DFT results

La2TiFeO6 in Fm-3m was studied in PET-OMat-S (machine-learned potential), where its longitudinal speed of sound in a polycrystal equals 6.170 km/s, its transverse speed of sound in a polycrystal equals 3.363 km/s and its elastic Debye temperature equals 487.5 K. L12 YPt3 in Pm-3m was studied in SevenNet-0 (machine-learned potential), where its longitudinal speed of sound in a polycrystal equals 3.801 km/s, its transverse speed of sound in a polycrystal equals 1.676 km/s and its elastic Debye temperature equals 216.6 K. GeHfO3 in Pm-3m was studied in SevenNet-l3i5 (machine-learned potential), where its longitudinal speed of sound in a polycrystal equals 5.986 km/s, its transverse speed of sound in a polycrystal equals 3.036 km/s and its elastic Debye temperature equals 423.7 K. Within PET-OMat-S+D3(BJ) (machine-learned potential), Lu2ZnS4 (lutetium zinc sulfide) in Fd-3m (lattice parameters set to Lu2CdS4 values) is found to have a longitudinal speed of sound in a polycrystal of 4.112 km/s, a transverse speed of sound in a polycrystal of 2.380 km/s and an elastic Debye temperature of 273.7 K.